First-principles data

HfZr2TiN4 (Pmm2), -1.5% uniaxial strain along [100] / PW91 / density of states within about 0.2 eV of the Fermi energy: 0.373 states/eV per atom
ScBN₂ (P6̄m2), on the lattice of AlBN2 / LDA / density of states within about 0.2 eV of the Fermi energy: 0.402 states/eV per atom / average v_F: 2.586 10⁵ m/s